First-principles data

## rhombohedral CaLaPS in R3m
r²SCAN+rVV10 results
specific heat at constant volume at 298 K: 0.384 J/g·K

## orthorhombic BeSiAsP in I212121
r²SCAN results
specific heat at constant volume at 298 K: 0.546 J/g·K